{"compound": "lanthanum oxysulfate (La2O2(SO4))", "space_group": "C2/c", "system": "(001)-oriented surface, terminated by La over O", "method": "r²SCAN", "filled surface states above valence top [eV]": 0.23, "tensile surface stress averaged over directions [N/m]": 0.4}
{"compound": "rock-salt CsH", "space_group": "Fm-3m", "system": "(100) surface, ending in CsH over CsH", "method": "r²SCAN+rVV10", "filled surface states above valence top [eV]": 0.10, "tensile surface stress averaged over directions [N/m]": 0.1}
{"compound": "Ba3BAsS7(001) surface", "space_group": "Pnma", "system": "terminated by half a plane of S over As", "method": "r²SCAN+rVV10", "filled surface states above valence top [eV]": 0.11, "tensile surface stress averaged over directions [N/m]": 0.0}
{"compound": "NaHgPO4(100) surface", "space_group": "Cmcm", "system": "terminated by O over NaHgPO2", "method": "r²SCAN", "filled surface states above valence top [eV]": 0.21, "tensile surface stress averaged over directions [N/m]": 0.5}
{"compound": "SrB4S7", "space_group": "Pmn21", "system": "(110) surface, ending in S over Sr", "method": "r²SCAN", "filled surface states above valence top [eV]": 0.44, "empty surface states below conduction bottom [eV]": 0.63, "tensile surface stress averaged over directions [N/m]": 0.0}
{"compound": "SrLa2O4(110) surface", "space_group": "Fd-3m", "system": "terminated by half a plane of La over O", "method": "r²SCAN", "filled surface states above valence top [eV]": 0.53, "empty surface states below conduction bottom [eV]": 1.36, "tensile surface stress averaged over directions [N/m]": -0.3}
{"compound": "Sr3BCNCl2(201) surface", "space_group": "Pnma", "system": "terminated by SrCl (out of Sr2CCl) over N, SrB, SrC (out of Sr2CCl) and CCl", "method": "r²SCAN", "filled surface states above valence top [eV]": 0.17, "empty surface states below conduction bottom [eV]": 1.06, "tensile surface stress averaged over directions [N/m]": 0.1}
{"compound": "YbF3", "space_group": "Pnma", "system": "(001) surface, ending in 2 F over F", "method": "r²SCAN", "filled surface states above valence top [eV]": 0.11, "empty surface states below conduction bottom [eV]": 0.20, "tensile surface stress averaged over directions [N/m]": 0.8}
{"compound": "BiF3", "space_group": "Pnma", "system": "(010) surface, ending in F over BiF", "method": "r²SCAN", "filled surface states above valence top [eV]": 0.26, "empty surface states below conduction bottom [eV]": 0.21, "tensile surface stress averaged over directions [N/m]": 1.0}
{"compound": "C7H3AgN2O6", "space_group": "P21/c", "system": "(011) surface, ending in O (out of CO2) over O (out of C3O2), N, O, CH, H, CON, C, H, C3O (out of C3O2), CO (out of CO2) and CNH", "method": "r²SCAN+rVV10", "filled surface states above valence top [eV]": 0.14, "tensile surface stress averaged over directions [N/m]": 0.3}
{"compound": "Cs3BiO3(110) surface", "space_group": "P2_13", "system": "terminated by O over CsO2", "method": "r²SCAN+rVV10", "filled surface states above valence top [eV]": 0.45, "empty surface states below conduction bottom [eV]": 0.24, "tensile surface stress averaged over directions [N/m]": 0.1}
{"compound": "GaAl3N4(010) surface", "space_group": "Pmn2_1", "system": "terminated by GaAlN2 over Al2N2", "method": "r²SCAN", "filled surface states above valence top [eV]": 0.36, "empty surface states below conduction bottom [eV]": 0.85, "tensile surface stress averaged over directions [N/m]": -1.7}
{"compound": "cubic barium fluoride(110) surface", "system": "terminated by BaF2 over BaF2", "method": "r²SCAN", "filled surface states above valence top [eV]": 0.38, "tensile surface stress averaged over directions [N/m]": 0.2}
{"compound": "La3AuSiS7(11-20) surface", "space_group": "P6_3", "system": "terminated by half a plane of Au2Si2S2 over S", "method": "r²SCAN", "filled surface states above valence top [eV]": 0.11, "tensile surface stress averaged over directions [N/m]": 0.7}
{"compound": "barium oxide (BaO)", "space_group": "P6_3/mmc", "system": "(10-10)-oriented surface, terminated by BaO over BaO", "method": "r²SCAN+rVV10", "filled surface states above valence top [eV]": 0.17, "empty surface states below conduction bottom [eV]": 0.22, "tensile surface stress averaged over directions [N/m]": 1.2}
{"compound": "alpha-cesium chloride(211) surface", "system": "terminated by half a plane of CsCl over CsCl", "method": "r²SCAN+rVV10", "filled surface states above valence top [eV]": 0.18, "tensile surface stress averaged over directions [N/m]": 0.2}